DFT results

| Formula | Symmetry | System | Method | Third-order force as a percentage of the second-order force for classical thermal displacements | 100 × τ_4ph⁻¹/τ_total⁻¹ for heat-carrying modes | Percentage of lattice thermal conductivity from wave-like tunnelling |
|---|---|---|---|---|---|---|
| AlSiO3 | P-31m, No. 162 | at T = 300 K | r2SCAN meta-GGA | 12 | 2 | 1 |
| MnAlSi | Pnma, No. 62 | at T = 600 K | r2SCAN meta-GGA | 16 | 10 | 6 |
| KAgTe | P6_3/mmc, No. 194 | at T = 300 K | r2SCAN+rVV10 | 28 | 18 | 5 |
| Hf3Si2 | P4/mbm, No. 127 | at T = 300 K | r2SCAN meta-GGA | 12 | 13 | 0.00 |
| Ca3FeN3 | P63/m | at 300 K | r2SCAN meta-GGA | 18 | 5 | 5 |
| CuNi2(PO4)2 | P2_1/c, No. 14 | at T = 600 K | r2SCAN+U | 19 | 11 | 11 |
| D011 nickel trialuminide | - | at T = 600 K | r2SCAN meta-GGA | 24 | 9 | 15 |
| titanite-type CaGe2O5 | C2/c | at 600 K | r2SCAN meta-GGA | 20 | 11 | 21 |
| ZnMnAl4Se8 | C2, No. 5 | at T = 300 K | r2SCAN meta-GGA | 18 | 8 | 1 |
| AgAuAl2O4 | P-6m2, No. 187 | at T = 300 K | r2SCAN meta-GGA | 14 | 10 | 1 |
| MgMn3O7 | R-3 | at 600 K | r2SCAN+U | 18 | 7 | 5 |
| Ba3P3N7 | P2/c, No. 13 | at T = 300 K | r2SCAN meta-GGA | 13 | 4 | 3 |
| MnGa2TeO8 | Cmmm, No. 65 | at T = 300 K | r2SCAN+U | 12 | 10 | 1 |
| P-copper(I) tetrathiomolybdate | - | at T = 600 K | r2SCAN+rVV10 | 24 | 17 | 5 |
| NiCo(TeO3)2 | C2, No. 5 | at T = 300 K | r2SCAN+U | 16 | 12 | 8 |
| Zr3Zn3N | Fd-3m | at 300 K | r2SCAN meta-GGA | 15 | 8 | 6 |